compound & system & method & remark & result \\
\hline
gaseous Mo(CO)(NO) & name: carbonyl(nitrosyl)molybdenum & ωB97M-V//ωB97X-D3(BJ) & spin-contaminated & Mo 4d contribution to the orbital occupied by the extra electron at the optimized anion geometry 71 %; Mo 5s contribution to the orbital occupied by the extra electron at the optimized anion geometry 28 %; root-mean-square (RMS) radius of the orbital occupied by the extra electron in the geometry-optimized anion 1.5 Å \\
gaseous MoCl4(OH) & name: tetrachloro(hydroxo)molybdenum & ωB97M-V//ωB97X-D3(BJ) & - & Mo 4d contribution to the orbital occupied by the extra electron at the optimized anion geometry 65 %; Cl 3p contribution to the orbital occupied by the extra electron at the optimized anion geometry 32 %; root-mean-square (RMS) radius of the orbital occupied by the extra electron in the geometry-optimized anion 1.7 Å \\
gaseous MoO2F & name: fluorodioxomolybdenum & ωB97M-V//ωB97X-D3(BJ) & - & Mo 4d contribution to the orbital occupied by the extra electron at the optimized anion geometry 61 %; Mo 5s contribution to the orbital occupied by the extra electron at the optimized anion geometry 26 %; O 2p contribution to the orbital occupied by the extra electron at the optimized anion geometry 10 %; root-mean-square (RMS) radius of the orbital occupied by the extra electron in the geometry-optimized anion 1.5 Å \\
gaseous Mo(NtBu)Me2 & name: (tert-butylimido)dimethylmolybdenum & ωB97M-V//ωB97X-D3(BJ) & a ground state's spin is unsure & Mo 4d contribution to the orbital occupied by the extra electron at the optimized anion geometry 67 %; Mo 5s contribution to the orbital occupied by the extra electron at the optimized anion geometry 29 %; root-mean-square (RMS) radius of the orbital occupied by the extra electron in the geometry-optimized anion 1.8 Å \\
gaseous MoO2EtCl & name: chloro(ethyl)dioxomolybdenum & ωB97M-V//ωB97X-D3(BJ) & - & Mo 4d contribution to the orbital occupied by the extra electron at the optimized anion geometry 66 %; O 2p contribution to the orbital occupied by the extra electron at the optimized anion geometry 16 %; Cl 3p contribution to the orbital occupied by the extra electron at the optimized anion geometry 8 %; proportion of the added electron's orbital lying outside the occupied shells of the free atoms at the optimized anion geometry 4 %; root-mean-square (RMS) radius of the orbital occupied by the extra electron in the geometry-optimized anion 1.6 Å \\
gaseous MoOCl(OH) & name: chloro(hydroxo)oxomolybdenum & ωB97M-V//ωB97X-D3(BJ) & - & Mo 4d contribution to the orbital occupied by the extra electron at the optimized anion geometry 68 %; Mo 5s contribution to the orbital occupied by the extra electron at the optimized anion geometry 26 %; root-mean-square (RMS) radius of the orbital occupied by the extra electron in the geometry-optimized anion 1.6 Å \\
gaseous MoCl2(NMe2) & name: dichloro(dimethylamido)molybdenum & ωB97M-V//ωB97X-D3(BJ) & - & Mo 4d contribution to the orbital occupied by the extra electron at the optimized anion geometry 45 %; N 2p contribution to the orbital occupied by the extra electron at the optimized anion geometry 42 %; H 1s contribution to the orbital occupied by the extra electron at the optimized anion geometry 9 %; root-mean-square (RMS) radius of the orbital occupied by the extra electron in the geometry-optimized anion 1.9 Å \\
gaseous MoCp2 & name: bis(cyclopentadienyl)molybdenum & ωB97M-V//ωB97X-D3(BJ) & - & Mo 4d contribution to the orbital occupied by the extra electron at the optimized anion geometry 73 %; C 2p contribution to the orbital occupied by the extra electron at the optimized anion geometry 26 %; root-mean-square (RMS) radius of the orbital occupied by the extra electron in the geometry-optimized anion 1.7 Å \\